First-principles data

NiTiSi (space group P-62m, no. 189) was studied in DFT-PBEsol (remark: doubtful: the average over energy may be far from the value at the Fermi level itself, and can even change the other way), where its electronic density of states near the Fermi level (within about 0.4 eV) equals 0.658 states/eV per atom.
Ga substituting for Al (8-fold site) in TiIr2RhAl4 (space group R-3m) (1 in 16) was studied in DFT-PBEsol (remark: not the ground state; doubtful), where its electronic density of states near the Fermi level (within about 0.4 eV) equals 0.604 states/eV per atom, its DOS spin polarization near E_F equals 12.43 %, its cell spin magnetic moment equals 2.629 μ_B and its largest on-site spin moment equals 0.814 μ_B.
The point defect Bi_Pd in In7Pd3 (space group Im-3m, no. 229) (substitution level 1/12) was studied in DFT-r2SCAN, where its electronic density of states near the Fermi level (within about 0.4 eV) equals 0.277 states/eV per atom.
The point defect Va_Pt (q = 0) (11-fold site) in SnAlPt5 (space group P4/mmm, no. 123) (28 atoms per supercell) was studied in HSE12s, where its electronic density of states near the Fermi level (within about 0.4 eV) equals 0.326 states/eV per atom.